Simulation summary

crystal	symmetry	case	theory	remark	result
Au2 Mg1 Mn1 N2 Pt4	#139	-	HSE06	not the ground state	E_f -0.06 eV/atom
Ta2WCo intermetallic	#225	constrained to the Ta2WRu lattice	rSCAN	-	magnetic moment 0.27 μB per atom
Al2 Ga2 S5 Se1	#5	-	r²SCAN	-	conduction-band effective mass 0.46 m0
ordered Ba0.2Ca0.8Te	#12	-4.5% biaxial strain in (001), no Poisson relaxation	GGA-PBEsol	-	lowest zone-center optical phonon frequency (negative if imaginary) 61.36 cm^-1; relative permittivity εr (electronic contribution, averaged over directions) 7.353; polarization-averaged long-wavelength refractive index 2.712
Pt2Se3Te	P3m1	+2% uniaxial strain along [1-100]	rVV10	without LO-TO splitting	highest phonon wavenumber at q = 0 (without LO–TO splitting) 198 cm^-1
calcium iridium cobalt silicide CaIrCoSi2	#119	-	GGA-PBEsol	-	ρ(300 K) 12.3 μΩ·cm
lanthanum aluminum telluride LaAlTe2	#6	-	GW (G₀W₀@r2SCAN)	-	theoretical band gap 0.78 eV
magnesium germanium diarsenide (MgGeAs2)	#33	-	PET-OMat-S (machine-learned potential)	-	elastic-constant Debye temperature TD 283.0 K
Ag1 Bi1 Br5 Cl1 Fr2	#107	-	GAM	-	hole effective mass (harmonic mean over directions) 0.456 m0
ReRh2 intermetallic	#63	ε_biax = -2% in the (010) plane	SevenNet-0 (machine-learned potential)	-	volume 14.3 Å³ per atom
zirconium molybdenum silicide ZrMoSi6	#123	constrained to the ZrMoAl6 lattice	r²SCAN	-	magnetic moment 0.07 μB per atom
zinc blende Si0.5Ge0.5	#216	ε_biax = +3.6% in the (111) plane	WC	-	volume 22.7 Å³ per atom